First-principles data

When InPt3 (Pm-3m) is measured, the Debye temperature is 272 K (Cu3Au type, calorimetric, extrapolated to 0 K). Calculations on L12 InPt₃ (space group Pm3̄m, cubic) with PET-OMAD-S (machine-learned potential) yield a longitudinal speed of sound in a polycrystal of 3.944 km/s, a transverse speed of sound in a polycrystal of 1.829 km/s and an elastic Debye temperature of 243.9 K.